Calculations on He_i at the 90° Shockley partial in Si (Fd-3m) (Burgers vector 1/6⟨112⟩, line along ⟨110⟩, glide plane (111), core structure: glide set, with the double-period reconstruction, one defect per 15.4 Å of line) with DFT-r2SCAN yield a nearest-neighbor distance of He at the dislocation core, charge state 0 of 2.62 Å, a net atomic charge of He at the dislocation core from Löwdin population analysis, charge state 0 of 0.04 e, a separation between the most favourable binding site and the centre of the dislocation core in charge state 0 of 1.9 Å and an excess Voronoi cell volume in the defect-free core at its preferred segregation site (charge state 0) of 3.4 %.